1. SiO2(101) (α-cristobalite, 4.9 single silanols/nm²), reaction O-GaMe2* + AcOH → O-GaMe(OAc)* + CH4 (co-reactant's ligand exchange; following O-H* + GaMe3 → O-GaMe2* + CH4; the grafted Ga is bonded to one O and one OH of the surface), lateral cell size 1.63 nm²: rev-vdW-DF2//r2SCAN+rVV10 (remark: r2SCAN+rVV10 missed its lab check on barriers) activation energy from the adsorbed state 0.72 eV, relative energy of the TS (separated reactants = 0) -0.21 eV, reverse energy barrier from the product state before desorption 0.85 eV